r²SCAN on HSE06 geometries run on 4H-silicon carbide, (P_Si–V_Si) defect complex, 4H polytype, charge -1, spin 1, on the hexagonal site of Si and the quasi-cubic site of Si, about Cs symmetry, nucleus: C with 4 Si at 1.88 to 1.91 Å, 2.95 Å from the atom with the most spin, mean of 2 alike (remark: in a test radical the isotropic part was over 25% off the all-electron value) finished: isotropic ¹³C hyperfine coupling a = 8.51 MHz, axial ¹³C hyperfine coupling b (A∥ = a + 2b) = 2.81 MHz